DFT results

low-density amorphous InGaZnO4 (5.24 g/cm³), O atom (bonded to 2 In and 2 Zn; 3.68 Å from the defect) at an O vacancy (charge 0; the missing O was bonded to 1 In, 1 Ga and 1 Zn; nearest metals In at 1.4 Å, Ga at 1.4 Å, Zn at 2.6 Å, Zn at 3.4 Å and Zn at 3.5 Å)
functional: LAK on r2SCAN geometries
remark: such values missed their lab check; a learned potential made the glass
¹⁷O C_Q: 1.86 MHz

a-InGaZnO (In:Ga:Zn = 4:2:3), O atom (bonded to 2 In and 1 Ga; 2.39 Å from the defect) at interstitial H (charge -1; as H on metal; nearest metals Ga at 1.8 Å, In at 1.8 Å, Zn at 2.5 Å, In at 2.8 Å and Ga at 2.8 Å)
functional: LAK on r2SCAN geometries
remark: such values missed their lab check; a learned potential made the glass; usually not the lowest form at this charge; the sign means little, as η is near 1
¹⁷O C_Q: 4.72 MHz

a-InGaZnO (In:Ga:Zn = 1:2:1), O atom (bonded to 1 Ga and 2 Zn; 2.50 Å from the defect) at an O vacancy holding two H (charge 0; as two H on metals; the missing O was bonded to 1 In, 2 Ga and 1 Zn; nearest metals Ga at 1.8 Å, Ga at 2.1 Å, In at 2.1 Å, Zn at 2.6 Å and Zn at 3.6 Å)
functional: r2SCAN
remark: such values missed their lab check; a learned potential made the glass
¹⁷O C_Q: 4.38 MHz
η (EFG): 0.23